the transition state for diffusion of B into the Mo/Si-terminated tetragonal MoSi2(110) surface, 1.9 B atoms/nm², between its most stable site on the surface and that up to 2.15 Å deep
functional: rev-vdW-DF2
remark: the highest saddle may be that of a move along the surface; the saddle leads to a state with a displaced host atom
vertical position of B above the clean surface's outermost atoms: 1.00 Å
distance from the boron atom to its nearest silicon neighbor: 1.84 Å
distance from the boron atom to its nearest molybdenum neighbor: 2.37 Å
net Bader charge of B: -1.60 e

B adsorbed on Rh(100), B areal density 1.7 nm⁻², minimum-energy site
functional: rev-vdW-DF2
vertical position of B above the clean surface's outermost atoms: 0.45 Å
distance from the boron atom to its nearest rhodium neighbor: 2.04 Å
net Bader charge of B: 0.21 e